Simulation summary

r2SCAN+U+rVV10 gives CdFe2I2Br6 (P-3) an electrons per atom (filled shells, Br 4p) of 5.5 and a band centre from the valence band top (filled shells, Br 4p) of -2.38 eV.

r²SCAN gives hexagonal N2 S1 Zr3 (#194) an electrons per atom (filled shells, Zr 4d) of 2.6, a band centre from the Fermi level (filled shells, Zr 4d) of -3.66 eV, an electrons per atom (filled shells, N 2p) of 4.1, a band centre from the Fermi level (filled shells, N 2p) of -5.22 eV, an electrons per atom (filled shells, S 3p) of 4.5 and a band centre from the Fermi level (filled shells, S 3p) of -5.41 eV.

r2SCAN+rVV10 gives monoclinic Fe1 Ni1 Se4 (#12) an electrons per atom (filled shells, Ni 3d) of 8.6, a band centre from the Fermi level (filled shells, Ni 3d) of -2.80 eV, an electrons per atom (filled shells, Fe 3d) of 6.6, a band centre from the Fermi level (filled shells, Fe 3d) of -2.71 eV, an electrons per atom (filled shells, Se 4p) of 4.4 and a band centre from the Fermi level (filled shells, Se 4p) of -3.61 eV.

r²SCAN gives orthorhombic Ba1 Ce1 N6 W2 (#38) an electrons per atom (filled shells, Ba 5p) of 5.9, a band centre from the valence band top (filled shells, Ba 5p) of -11.68 eV, an electrons per atom (filled shells, Ce 5d) of 1.5, a band centre from the valence band top (filled shells, Ce 5d) of -3.47 eV, an electrons per atom (filled shells, Ce 4f) of 1.0 and a band centre from the valence band top (filled shells, Ce 4f) of -1.53 eV.

r²SCAN predicts that monoclinic Ba1 O8 Pt1 V2 (#12) has an electrons per atom (filled shells, Ba 5p) of 5.9, a band centre from the valence band top (filled shells, Ba 5p) of -10.95 eV, an electrons per atom (filled shells, Pt 5d) of 7.4, a band centre from the valence band top (filled shells, Pt 5d) of -3.78 eV, an electrons per atom (filled shells, V 3d) of 3.0 and a band centre from the valence band top (filled shells, V 3d) of -3.66 eV.

r²SCAN predicts that Rh5ZnIn4 (P4/mmm) has an electrons per atom (filled shells, In 5p) of 2.0 and a band centre from the Fermi level (filled shells, In 5p) of -4.27 eV.

r²SCAN predicts that trigonal Ga5 La3 O14 Zr1 (#150) has an electrons per atom (filled shells, La 5d) of 1.1, a band centre from the valence band top (filled shells, La 5d) of -2.08 eV, an electrons per atom (filled shells, La 4f) of 0.2, a band centre from the valence band top (filled shells, La 4f) of -1.28 eV, an electrons per atom (filled shells, Ga 4s) of 0.5 and a band centre from the valence band top (filled shells, Ga 4s) of -4.96 eV.

r2SCAN+rVV10 predicts that monoclinic La4 P1 Sb1 Te2 (#10) has an electrons per atom (filled shells, La 5d) of 2.1, an electrons per atom (filled shells, La 4f) of 0.2, a band centre from the Fermi level (filled shells, La 4f) of -2.14 eV, an electrons per atom (filled shells, Sb 5s) of 1.4, a band centre from the Fermi level (filled shells, Sb 5s) of -9.24 eV and an electrons per atom (filled shells, Sb 5p) of 3.7.